Calculated properties

Compound	Symmetry	Theory	Result
MgNiIrSn	F-43m, No. 216	DFT (r2SCAN)	position of the reflectivity dip 480 nm; R_min at the reflectivity dip 42 %
Bi4PdO7	C2/m, No. 12	DFT (r2SCAN)	effective mass of electrons 0.41 m_e